When Ba₂SrLaO₄ [C2/m] is calculated with AM05 (remark: doubtful: it includes the strain energy of another functional's geometry), the energy of mixing from Ba3LaO4 and Sr3LaO4 in the C2/m structure is -9.032 meV/atom.